DFT results

triple perovskite barium cobalt tantalate, substitutional Sn on the Ta site, 1 in 4
functional: HSE
calculated occupied-unoccupied gap: 1.716 eV
net magnetic moment of the simulation cell (spin only): 7 μ_B
highest spin moment of any atom: 3.146 μ_B

Ta2N (P-31m), P substituting for N (site 2 of 2), 1 in 9
functional: TM
density of states N(E) averaged over approximately E_F ± 0.4 eV: 0.391 states/eV per atom